Computed values

We ran r²SCAN+rVV10 on Sr2ZnBiSb [Cmc21] (at 300 K) and found that its κL along a in a single 100 nm grain is 1.1 W/m·K, its b-axis κph within one 100 nm crystallite is 0.66 W/m·K and its intragrain lattice thermal conductivity along c for a grain size of 100 nm is 0.82 W/m·K.